{"formula": "BaLaGaS4", "sg": "P2_1/m", "xc": "r2SCAN and r2SCAN+rVV10", "remark": "has imaginary modes", "optical permittivity ε_opt": 5.33, "real part of the refractive index": 2.31, "Δn": 0.096, "below-gap reflectance": 0.156, "clamped-ion polarisability [Å³ per formula unit]": 25.3, "maximum polar LO phonon wavenumber [cm-1]": 396}
{"formula": "K4BaSi3O9", "sg": "Ama2", "xc": "HSE06", "optical permittivity ε_opt": 2.50, "real part of the refractive index": 1.58, "Δn": 0.004, "below-gap reflectance": 0.051, "clamped-ion polarisability [Å³ per formula unit]": 21.6}
{"formula": "La3Sc5O12", "sg": "Ia-3d", "xc": "HSE06", "optical permittivity ε_opt": 3.84, "real part of the refractive index": 1.96, "Δn": 0.000, "below-gap reflectance": 0.105, "clamped-ion polarisability [Å³ per formula unit]": 33.0}
{"formula": "C6H4CdN4S2", "sg": "P21/m", "xc": "HSE06", "optical permittivity ε_opt": 3.08, "real part of the refractive index": 1.76, "Δn": 0.323, "below-gap reflectance": 0.075, "clamped-ion polarisability [Å³ per formula unit]": 22.5}
{"formula": "Ag2AuAlF6", "sg": "C2/m", "xc": "r2SCAN", "optical permittivity ε_opt": 3.61, "phonon contribution to the static permittivity": 3.56, "real part of the refractive index": 1.90, "Δn": 0.361, "below-gap reflectance": 0.096, "clamped-ion polarisability [Å³ per formula unit]": 15.0}
{"formula": "Sr3Ga2P4", "sg": "C2/c", "xc": "r2SCAN", "optical permittivity ε_opt": 8.18, "phonon contribution to the static permittivity": 8.25, "real part of the refractive index": 2.86, "Δn": 0.202, "below-gap reflectance": 0.232, "clamped-ion polarisability [Å³ per formula unit]": 37.8}
{"formula": "Al2Se5", "sg": "C2/m", "xc": "r2SCAN and r2SCAN+rVV10", "remark": "has imaginary modes", "optical permittivity ε_opt": 7.86, "real part of the refractive index": 2.80, "Δn": 1.221, "below-gap reflectance": 0.225, "clamped-ion polarisability [Å³ per formula unit]": 29.0, "maximum polar LO phonon wavenumber [cm-1]": 441}
{"formula": "Rb4Nb2Si8O23", "sg": "P-1", "xc": "r2SCAN", "optical permittivity ε_opt": 2.68, "phonon contribution to the static permittivity": 5.85, "real part of the refractive index": 1.64, "Δn": 0.028, "below-gap reflectance": 0.058, "clamped-ion polarisability [Å³ per formula unit]": 46.9}
{"formula": "BaSrO2", "sg": "R-3m", "xc": "HSE06", "optical permittivity ε_opt": 3.55, "real part of the refractive index": 1.88, "Δn": 0.001, "below-gap reflectance": 0.094, "clamped-ion polarisability [Å³ per formula unit]": 8.41}
{"formula": "CaFeP2O7", "sg": "P-1", "xc": "r2SCAN+U and HSE06", "optical permittivity ε_opt": 2.84, "phonon contribution to the static permittivity": 6.50, "real part of the refractive index": 1.69, "Δn": 0.026, "below-gap reflectance": 0.065, "clamped-ion polarisability [Å³ per formula unit]": 11.5}
{"formula": "Ca3(SeO4)(TeO3)2", "sg": "P21", "xc": "HSE06", "optical permittivity ε_opt": 3.05, "real part of the refractive index": 1.75, "Δn": 0.078, "below-gap reflectance": 0.074, "clamped-ion polarisability [Å³ per formula unit]": 24.2}
{"formula": "AuOF", "sg": "R-3", "xc": "r2SCAN", "optical permittivity ε_opt": 4.06, "phonon contribution to the static permittivity": 0.91, "real part of the refractive index": 2.01, "Δn": 0.049, "below-gap reflectance": 0.113, "clamped-ion polarisability [Å³ per formula unit]": 6.45}